crystal  case  theory  remark  result
AbbA BccB AbbA BaaB-stacked 4-layer GaS  stacking order: bottom → top, anions: uppercase  r²SCAN+rVV10  not checked against measurements  mean on-site electrostatic potential of layer 2 with respect to that of layer 1 (layers labeled from the bottom) -4.4 mV; Δn_e transferred upwards from layer 1 to layer 2 0.50 ×10¹² cm⁻²; mean on-site electrostatic potential of layer 3 with respect to that of layer 2 (layers labeled from the bottom) 11.6 mV; Δn_e transferred upwards from layer 2 to layer 3 -0.54 ×10¹² cm⁻²; mean on-site electrostatic potential of layer 4 with respect to that of layer 3 (layers labeled from the bottom) -6.6 mV; Δn_e transferred upwards from layer 3 to layer 4 0.03 ×10¹² cm⁻²
a 5-layer stack of InSe in AbbA CaaC BccB CaaC AbbA stacking  sites lettered from the bottom, anions in capitals  r²SCAN+rVV10  not checked against measurements  mean on-site electrostatic potential of layer 2 with respect to that of layer 1 (layers labeled from the bottom) 15.4 mV; Δn_e transferred upwards from layer 1 to layer 2 -0.42 ×10¹² cm⁻²; mean on-site electrostatic potential of layer 3 with respect to that of layer 2 (layers labeled from the bottom) 2.9 mV; Δn_e transferred upwards from layer 2 to layer 3 -0.34 ×10¹² cm⁻²; mean on-site electrostatic potential of layer 4 with respect to that of layer 3 (layers labeled from the bottom) -2.9 mV; Δn_e transferred upwards from layer 3 to layer 4 0.34 ×10¹² cm⁻²
a 6-layer stack of WSe2 in AbA BcB CaC AbA CaC AbA stacking  sites lettered from the bottom, anions in capitals  LDA  not checked against measurements  mean on-site electrostatic potential of layer 2 with respect to that of layer 1 (layers labeled from the bottom) -52.4 mV; mean on-site electrostatic potential of layer 3 with respect to that of layer 2 (layers labeled from the bottom) -65.9 mV; mean on-site electrostatic potential of layer 4 with respect to that of layer 3 (layers labeled from the bottom) -62.7 mV; mean on-site electrostatic potential of layer 5 with respect to that of layer 4 (layers labeled from the bottom) 61.1 mV; mean on-site electrostatic potential of layer 6 with respect to that of layer 5 (layers labeled from the bottom) -76.4 mV
MoS2 6-layer with stacking sequence AbA/BcB/CaC/BcB/CaC/AbA  stacking order: bottom → top, anions: uppercase  rev-vdW-DF2 with spin-orbit coupling  not checked against measurements  mean on-site electrostatic potential of layer 2 with respect to that of layer 1 (layers labeled from the bottom) -53.0 mV; mean on-site electrostatic potential of layer 3 with respect to that of layer 2 (layers labeled from the bottom) -61.5 mV; mean on-site electrostatic potential of layer 4 with respect to that of layer 3 (layers labeled from the bottom) 60.4 mV; mean on-site electrostatic potential of layer 5 with respect to that of layer 4 (layers labeled from the bottom) -62.2 mV; mean on-site electrostatic potential of layer 6 with respect to that of layer 5 (layers labeled from the bottom) -71.5 mV